When PbCdOCl₂ (space group P2₁/c, No. 14) is calculated with DFT-r2SCAN, the band gap pressure coefficient is -54.5 meV/GPa, the computed dE_g/d ln V is 1.63 eV, the computed derivative of the smallest direct gap with respect to ln V is 1.64 eV and the bulk modulus of elasticity is 29.8 GPa.